DFT results

LaCrMnC2 (I-4m2) | r²SCAN | principal EFG component Vzz at the C site: -0.79 ×10²¹ V/m² | quadrupole asymmetry parameter for carbon: 0.83